Simulation summary

According to r2SCAN molecular dynamics, one impact of a neutral 50 eV Ar atom on p(2×2) buckled-dimer model of the bare Si0.5Ge0.5(100) surface (impacting along the normal, with in-plane distances of 0.68 Å from Ge (4.4 Å below the surface top) and 1.25 Å from Si (5.8 Å below the surface top), at 0 K) (remark: the slab is thin for this impact; one trajectory, not a mean) has a max. Ar depth relative to the highest host atom (positive below, negative above) of 5.26 Å.
At the r2SCAN molecular dynamics level, one impact of a neutral 50 eV Ar atom on α-quartz SiO2(0001) with 9.7 geminal silanols per nm² (incident along the normal, aimed at a point 0.1 Å from the highest Si atom, on a line that passes 1.36 Å from O at the top and 1.42 Å from O 0.2 Å below the top, slab at 0 K) (remark: one trajectory, not a mean) shows a max. Ar depth relative to the highest host atom (positive below, negative above) of -0.07 Å, a projectile–H d_min over the whole run of 2.15 Å, a projectile–O d_min over the whole run of 1.73 Å and a projectile–Si d_min over the whole run of 1.41 Å.